Computed values

Crystal; System; Functional; Remark; Result
Si vacancy (V_Si) near the SiO2/4H-SiC(1-100) interface; 2.8 Å into the 4H-SiC from interface 1, at a site bonded to 4 C, Fermi level at the VBM of 4H-SiC, against Si; HISS; "one site in one model; not checked against measurements"; "formation energy of the -1 charge state 9.91 eV; formation energy of the -2 charge state 12.65 eV; formation energy of the -3 charge state 15.97 eV; formation energy of the -4 charge state 20.00 eV"
Ru(CO) adsorbed on Al/Ru-terminated RuAl(110); -; optB88-vdW//rev-vdW-DF2; "the same calculation in rev-vdW-DF2 missed its lab check; some starts fell apart, so it may be short-lived"; formation energy ΔEf with respect to solid ruthenium and gaseous CH4, H2O and H2 2.42 eV
CF3CO_ads on rhodium (100); -; r2SCAN+rVV10//rev-vdW-DF2; the same calculation in rev-vdW-DF2 missed its lab check; formation energy ΔEf with respect to gaseous H2O, CH4, HF and H2 3.16 eV
COOH* on Ir(111) with C5H5 preadsorbed at 1.9 nm⁻²; A = 1.61 nm²; RPBE//rev-vdW-DF2; "the same calculation in rev-vdW-DF2 missed its lab check on clean surfaces; the layer has a lower arrangement that the search missed"; E_form (ref. H2O(g), CH4(g), H2(g)) 2.02 eV
SiH3 adsorbed on Co/Si-terminated CoSi(100) precovered with 3.4 CH2CHCH2 per nm²; 1.17 nm² cell; rev-vdW-DF2; "this method missed its lab check on clean surfaces; the layer rearranges into a higher form than its reference, and a lower one may exist"; "energy of formation from SiH4(g) and H2(g) -0.83 eV; adsorption energy penalty vs. the clean surface (positive = weaker binding) 0.38 eV"